Calculated properties

Formula  System  Theory  Mean length of its S–Hf bonds with the surface prior to the kick [Å]  pre-kick Bader charge of the kicked S [e]  Average net atomic charge (Bader) per Hf atom bonded to it before the recoil is applied [e]
m-HfO2(-111), bare before treatment, with S on O sites at 3.1 nm⁻²  recoil ejection of S from the surface, momentum imparted along the outward normal to the topmost atom, S, held to the surface by 2 S-Hf bonds, 1.31 nm² surface cell at 0 K  r2SCAN meta-GGA  2.45  -1.07  2.48